Simulation summary

[r2SCAN+rVV10] PrGaSb₂ (C222₁, #20): mass density = 7.01 g/cm³, energy above the lowest-energy combination of other phases = 38 meV/atom, DOS(EF) = 0.21 per eV per atom
[r2SCAN meta-GGA] Ca₃Sb₂I₆ (R3̄m, #166) (remark: or more): effective electron mass mn* in the direction of largest mass = 50 m_e, highest hole effective mass in any crystal direction = 50 m_e
[phonons alone in r2SCAN, at 300 K] MgRh₂Sn (Fm3̄m, #225): r2SCAN electron mean free path at room temperature = 34.1 nm
[r2SCAN meta-GGA] LiPt₂Zn (P6̄m2, #187): net magnetic moment μ = 0.00 μB/atom
[r2SCAN meta-GGA] NbNi4Ga4 (P63/mmc): mass density = 8.25 g/cm³, energy above the lowest-energy combination of other phases = 10 meV/atom, energy of cohesion = 4.45 eV/atom, DOS(EF) = 0.49 per eV per atom
[r2SCAN+rVV10] ThReZn (Imma): mass density = 13.89 g/cm³, energy of cohesion = 5.46 eV/atom, DOS(EF) = 0.66 per eV per atom
[r2SCAN+rVV10] In2Sb2Te3Se2 (R-3m): net magnetic moment μ = 0.00 μB/atom
[time-dependent LDA] BaMgS4 (P4/nbm): main peak position of the TDDFT energy-loss function = 22.4 eV
[r2SCAN+rVV10] RbScTe₂ (R3̄m, #166): static dielectric constant ε0 = 13.4
[DFT (PBEsol)] Hf₂TcH (I4̄m2, #119): enthalpy of formation = -0.46 eV/atom
[r2SCAN+D4] LiH₂SI (Pmma, #51): enthalpy of formation = -0.65 eV/atom
[r2SCAN meta-GGA] D022-TiGa₃: phonon-limited resistivity at room temperature along the most conductive direction (r2SCAN) = 11.55 uOhm cm, ρ_max/ρ_min over crystal directions in r2SCAN = 1.11, phonon contribution to the resistivity at 77 K (Ziman formula, r2SCAN meta-GGA) = 1.60 uOhm cm, temperature coefficient of the phonon-limited resistivity at room temperature in r2SCAN = 0.37 % per K, r2SCAN Drude scattering time τ at room temperature = 17.6 fs, intraband plasma energy at the r2SCAN level = 4.83 eV